WSi<sub>2</sub>(211) surface [I4/mmm], outer planes as cut: Si/W/Si/Si at depths of 0.0/0.5/1.0/1.4 Å, axes: 3.2 × 3.2 × 7.9 Å by optB88-vdW//rev-vdW-DF2 (remark: not checked against measurements) -> work function φ 4.8 eV [measured: WSi2 (I4/mmm): work function 4.7 eV (300 K)]
PtSi(010) surface [Pnma], axes: 5.7 × 3.6 × 6.0 Å by RPBE//rev-vdW-DF2 (remark: not checked against measurements) -> work function φ 4.8 eV [measured: PtSi (Pnma): work function 5.4 eV (300 K)]
AlNi [Pm-3m], (3 3 -1) surface plane, vicinal of (110), no reconstruction, lowest-energy step termination at mid-range μ in PBEsol, lowest CN = 7 (Al), Al step excess of +0.5 atoms per period over bulk and terrace contributions by RPBE on rescaled PBEsol geometries (remark: not checked against measurements) -> work function φ 4.5 eV
Ir(701) surface [Fm-3m], unreconstructed (100) vicinal by LDA on rescaled PBEsol geometries (remark: not checked against measurements) -> work function φ 5.7 eV [measured: Ir (phase not stated): work function 5.4 eV (Richardson work function, thermionic emission)]
VSi2 [P6222], (10-12) surface, outer planes as cut: Si/VSi/V/VSi at depths of 0.0/0.4/0.8/1.2 Å by optB88-vdW//rev-vdW-DF2 (remark: not checked against measurements) -> work function φ 4.5 eV [measured: VSi2 (P6222): work function 3.2 eV (298 K)]
Ru(30-34) surface [P6<sub>3</sub>/mmc], vicinal surface without reconstruction, (10-11) terraces ending in two closely spaced planes, edge termination ranked second in stability by PBEsol, whose most undercoordinated atom is 7-coordinate Ru by r2SCAN+rVV10 on rescaled PBEsol geometries (remark: not checked against measurements; run without spin, though a magnetic state lies lower) -> work function φ 4.9 eV [measured: Ru (hcp, P63/mmc): work function 4.68 eV (polycrystal)]
single-crystal copper with (111) surface orientation by RPBE -> work function φ 4.6 eV
AlMo<sub>3</sub>(211) surface [Pm-3n], outer planes as cut: Mo2/Mo2/Al2Mo2/Mo2 at depths of 0.0/1.0/1.5/2.0 Å by RPBE//rev-vdW-DF2 (remark: not checked against measurements) -> work function φ 3.6 eV
Ni<sub>2</sub>Si(110) surface [Pnma], outer planes as cut: Si/Ni/Ni/Ni at depths of 0.0/0.1/0.5/0.8 Å, axes: 5.0 × 3.7 × 7.0 Å by r2SCAN+rVV10//rev-vdW-DF2 (remark: not checked against measurements) -> work function φ 4.9 eV [measured: Ni2Si (Pnma): work function 4.9 eV]
TiSi<sub>2</sub>(110) surface [Fddd], outer planes as cut: Ti2/Si2/Si2/Ti2 at depths of 0.0/0.7/1.4/2.1 Å, axes: 4.8 × 8.3 × 8.5 Å by optB88-vdW//rev-vdW-DF2 (remark: not checked against measurements) -> work function φ 3.6 eV [measured: TiSi2 (Fddd): work function 3.95 eV]
HfSi(011) surface [Pnma], outer planes as cut: Hf2/Hf2/Si2/Si2 at depths of 0.0/0.8/1.6/2.2 Å, axes: 6.9 × 3.8 × 5.2 Å by r2SCAN+rVV10//rev-vdW-DF2 (remark: not checked against measurements) -> work function φ 4.0 eV
TiSi [Pnma], (110) surface, outer planes as cut: Si/Ti/Ti/Si at depths of 0.0/0.4/0.9/1.3 Å, axes: 6.5 × 3.6 × 5.0 Å by RPBE//rev-vdW-DF2 (remark: not checked against measurements) -> work function φ 4.2 eV
one layer of pseudomorphic Cu on W(110) by RPBE (remark: the added element's arrangement is assumed) -> work function φ 4.2 eV
PtAl2 [Fm-3m], (110) surface by rev-vdW-DF2 (remark: not checked against measurements) -> work function φ 4.7 eV
AlRh(110) surface [Pm-3m] by RPBE//rev-vdW-DF2 (remark: not checked against measurements) -> work function φ 4.7 eV
Al [Fm-3m], (11 -1 1) surface plane, unreconstructed (100) vicinal by LDA on rescaled PBEsol geometries (remark: not checked against measurements) -> work function φ 4.4 eV